## rhombohedral RbTlS<sub>2</sub>O<sub>8</sub> [R32, No. 155]
DFT (r2SCAN) results
a-axis lattice constant: 4.907 angstrom
unit cell dimension c: 25.88 angstrom

## MAX-phase V<sub>2</sub>GaC
hybrid DFT (HSE06) results
theoretical band gap: 0.00 eV

## monoclinic GaAlNAs [Cm, No. 8]
optB88-vdW results
near-Fermi-level density of states (DOS, window half-width ≈ 0.4 eV): 0.072 states/eV per atom

## tetragonal BeSiSb<sub>2</sub> [I-42d, No. 122]
DFT (PBEsol) results
average electron effective mass: 0.29 mₑ

## hexagonal Ca<sub>2</sub>Zn<sub>3</sub>Al [P6<sub>3</sub>/mmc, No. 194], (10-10) facet, 14.5 Å film
TM results
theoretical band gap: 0.00 eV

## monoclinic Sb<sub>3</sub>AsTe<sub>3</sub> [C2/m, No. 12], Va<sub>Te</sub>[0] defect (site 2 of 3), 42-atom cell, from the pure elements
rVV10 results
formation enthalpy: 1.38 eV

## tetragonal Mg<sub>4</sub>AgCu [I422, No. 97]
DFT (r2SCAN) results
a-axis lattice constant: 6.521 angstrom
unit cell dimension c: 5.398 angstrom
calculated density: 3.887 g/cm³
⟨d<sub>NN</sub>⟩: 2.751 angstrom
closest atom–atom distance: 2.699 angstrom

## rhombohedral RhPt<sub>2</sub>Zn [R-3m, No. 166], (10-10) facet, 7.9 Å film
DFT (r2SCAN) results
work function Φ: 4.97 eV

## tetragonal Rb<sub>2</sub>UO<sub>4</sub> [I4/mmm, No. 139], (100) facet, 10.8 Å film
DFT (r2SCAN) results
electron affinity χ: 2.52 eV

## tetragonal Na<sub>2</sub>AgCl<sub>3</sub> [I4/mmm, No. 139], O<sub>i</sub>[0] defect, 30-atom cell
RS-DDH results
theoretical largest energy gap near the Fermi level: 4.636 eV
theoretical HOMO-LUMO gap: 4.636 eV

## hexagonal AuAl [P6<sub>3</sub>/mcm, No. 193], (0001) facet, 9.5 Å film
r2SCAN+SOC results
near-Fermi-level density of states (DOS, window half-width ≈ 0.2 eV): 0.302 states/eV per atom

## triclinic ScSbSe<sub>2</sub>Te [P1, No. 1], Mg<sub>Sb</sub> defect (next to 6 Se), 1 in 6
PET-OMat-S+D3(BJ) (machine-learned potential) results
substitution energy E<sub>sub</sub>: -1.89 eV

## alpha-Co [P6<sub>3</sub>/mmc, No. 194], Ge<sub>Co</sub> defect, 6.25% Ge
hybrid DFT (HSE06) results
near-Fermi-level density of states (DOS, window half-width ≈ 0.4 eV): 0.278 states/eV per atom
spin polarization P close to the Fermi level: -25.56 %
net μ<sub>spin</sub> per cell: 28.57 Bohr magnetons
maximum local spin moment: 2.046 Bohr magnetons

## TlLaInCuCl6 [R3]
DFT (PBEsol) results
harmonic mean of the directional hole effective masses: 1.764 mₑ
median energy of optical excitations: 5.843 eV

## alpha-YC<sub>2</sub>, F<sub>C</sub> defect, 1 in 16
DFT (r2SCAN) results
a-axis lattice constant: 3.712 angstrom
unit cell dimension c: 6.184 angstrom
mean separation between the doped site and its nearest neighbour (NN): 2.232 angstrom
ΔV/V (per-atom volumes): 1.939 %

## cubic PdIn [P2<sub>1</sub>3, No. 198]
hybrid DFT (HSE06) results
theoretical band gap: 0.00 eV
experiment: PdIn (B2, Pm-3m): band gap 0 eV (a metal, no gap)